Calculated properties

the gas-phase conversion of WCl₄F to WCl₃F₂ via protonolysis by HF with release of HCl was studied in CCSD(T)//ωB97X-D3(BJ) (remark: the same calculation in ωB97M-V missed its lab check on activation energies; strong spin-orbit coupling is left out; its basis overbinds saddles with such heavy atoms, so the barrier is probably too low), where its Δ‡H at 298 K (doublet PES, referenced to separated reactants) equals 3.2 kJ/mol.

the gas-phase ligand exchange Ti(N(CH3)2)4 + BCl3 → Ti(N(CH3)2)3Cl + BCl2N(CH3)2 was studied in r²SCAN-D4//ωB97X-D3(BJ) (remark: not checked against measurements), where its activation enthalpy at 298 K relative to the separated reactants on the singlet surface equals -112.5 kJ/mol.